r2SCAN run on C1 Ge1 O8 Si2 in C2 finished: direction-averaged hole mass m_h (harmonic mean) = 2.598 m_0, mixing energy relative to GeSiO₄ and CSiO₄ in the C2221 structure = 26.63 meV atom⁻¹
PBEsol run on C1 Ge2 Si2 Sn1 in Imm2, (010) surface, film thickness 7.7 Å finished: E_vac − E_F = 4.96 eV